At the LDA level, BaSrPCl (R3m, no. 160) shows a calculated band gap Eg of 1.24 eV.